WMo3C4 in P63/mmc, +1.2% biaxial strain in the (0001) plane
functional: DFT (PBEsol)
V/N: 10.5 Å³/atom

monoclinic Fe2CdSr3O6 in C2/m, (100) biaxial strain, ε_∥ = +1.6%, ε_⊥ = 0
functional: DFT (PBE)
remark: doubtful
N(E) within ~0.4 eV of E_F: 0.319 states/eV per atom
spin polarization around the Fermi energy: -53.69 %

tetragonal CdBaAsF in P4/nmm, +3% strain applied along the [001] axis
functional: DFT (PBEsol)
m_e*: 0.25 m_e

cubic Ge5SiN8 in F-43m, -3% (001) biaxial strain
functional: DFT (PBE)
D_calc: 6.231 g cm⁻³
mean NN distance: 1.869 Å
d_min(Ge–first shell): 1.871 Å
distance from Ge to its farthest first-shell neighbor: 2.069 Å
strain component in the direction normal to (001): 2.474 %

hexagonal GeC11 in P-6m2
functional: rev-vdW-DF2
E_f: 0.94 eV/atom

monoclinic AlGa2GdO6 in Cm
functional: DFT (PBE)
V/N: 12.1 Å³/atom

CsMgF3 in Pm-3m
functional: SCAN
E_f: -3.49 eV/atom

tetragonal Bi2Te in P4/nmm, at 2 gigapascals
functional: PBEsol+D3(BJ)
N(E) within ~0.2 eV of E_F: 0.570 states/eV per atom

trigonal Zn6Cd2S7Se in P3m1, +0.8% (0001) biaxial strain
functional: DFT (PBEsol)
E(ε) − E(0): 0.720 meV per atom

tetragonal W4NbGeSi9 in I4mm
functional: DFT (PBE)
D_calc: 9.086 g cm⁻³
mean NN distance: 2.629 Å
lattice parameter along the a axis: 3.248 Å
lattice parameter c: 39.96 Å
average Nb-site bond length (10 nearest neighbors): 2.677 Å

cubic TaGe in F-43m, at 4 gigapascals
functional: PET-OMAD-S (machine-learned potential)
V/N: 23.1 Å³/atom

rhombohedral B4NP3 in R3m
functional: DFT (r2SCAN)
remark: doubtful
m_e*: 0.38 m_e

orthorhombic Al2Ga2Bi2Se9 in Pbam
functional: DFT (PBE)
calculated band-gap energy: 0.51 eV

Sb3GaSe4Te2, sheet, -0.5% biaxial strain in its plane
functional: DFT (PBEsol)
remark: doubtful: the k-points may have missed a band edge, or a crossing of bands
ionization energy: 5.09 eV

cubic CoRu in Pm-3m
functional: DFT-LDA
magnetic moment per atom: 0.70 Bohr magnetons per atom

rhombohedral InGa2N3 in R3, +0.8% strain applied along the [0001] axis
functional: DFT (PBEsol)
V/N: 12.7 Å³/atom